We ran ωB97M-V//r2SCAN+rVV10 on the reaction [C2H3O2]* + Ru(dmbd)(CO)3 → [C2H3O2]Ru(dmbd)(CO)2* + CO (Ru(dmbd)(CO)3 = tricarbonyl(2,3-dimethylbutadiene)ruthenium) at a full inhibitor layer of acetic acid (bound by AcOH + NH2* → C2H3O2* + NH3; 4.3 per nm²), less one molecule per cell, on amorphous Si3N4 with 4.3 NH2 and 4.3 NH per nm² (1.16 nm² cell) (remark: not checked against measurements; an unconfirmed saddle; its edge-sharing tetrahedra may be unusually reactive; one patch of a glass that a learned potential made; the slab has a lower form) and found that its transition-state energy (relative to the separated reactants) is 0.89 eV and its activation barrier (from the adsorbed state) is 1.71 eV.

We ran rev-vdW-DF2//r2SCAN+rVV10 on the reaction [CH3S]* + HfCp(NMe2)3 → NMe2* + [CH3S]Hf(C5H5)(NMe2)2 (HfCp(NMe2)3 = (cyclopentadienyl)tris(dimethylamido)hafnium) at a full inhibitor layer of methanethiol (bound by MeSH → CH3S* + ½ H2; 6.3 per nm²), less one molecule per cell, on clean (0001) facet of Ru (simulation cell cross-section 1.57 nm²) (remark: not checked against measurements; an unconfirmed saddle) and found that its transition-state energy (relative to the separated reactants) is 1.77 eV and its activation barrier (from the adsorbed state) is 2.37 eV.

We ran r2SCAN+rVV10 on the reaction RuEt(CO)2* + H2 → RuH(CO)2* + C2H6 on methylated amorphous SiO2 (a model of SiOCH), with 2.8 Si-CH3 and 1.4 OH per nm², carrying the product of O-H* + RuCpEt(CO)2 → O-RuEt(CO)2* + CpH (simulation cell cross-section 1.45 nm²) (remark: not checked against measurements; one patch of a glass that a learned potential made; the slab may have a lower form) and found that its transition-state energy (relative to the separated reactants) is -0.01 eV, its reaction energy (from the separated reactants to the adsorbed products) is -0.99 eV, its reaction energy (from the separated reactants to the separated products) is -0.64 eV and its desorption energy of the gaseous product is 0.35 eV.

When the reaction [C2H3O2]* + WF6 → F* + [C2H3O2]WF5* at a full inhibitor layer of acetic acid (bound by AcOH + OH* → C2H3O2* + H2O; 5.4 per nm²) on amorphous Al₂O₃ with 7.2 OH per 100 Å² of surface (simulation cell cross-section 1.11 nm²) is calculated with HSE06-D3(BJ)//r2SCAN+rVV10 (remark: not checked against measurements; an unconfirmed saddle; one patch of a glass that a learned potential made; other bonds change too; the reference layer relaxed to a lower form; the slab has a lower form), the transition-state energy (relative to the separated reactants) is 1.12 eV and the activation barrier (from the adsorbed state) is 1.57 eV.

We ran r2SCAN+rVV10 on the reaction [C4H10O3P]H* + HfCp(NMe2)3 → [C4H10O3P]Hf(C5H5)(NMe2)2* + HNMe2 (HfCp(NMe2)3 = (cyclopentadienyl)tris(dimethylamido)hafnium) at a full inhibitor layer of butylphosphonic acid (bound by BuPO3H2 → PC4H10O3* + ½ H2; 5.4 per nm²), less one molecule per cell, on clean (110) facet of W (simulation cell cross-section 1.48 nm²) (remark: not checked against measurements; a higher saddle may lie on the way; an unconfirmed saddle; the reference layer relaxed to a lower form) and found that its transition-state energy (relative to the separated reactants) is 0.81 eV and its activation barrier (from the adsorbed state) is 1.44 eV.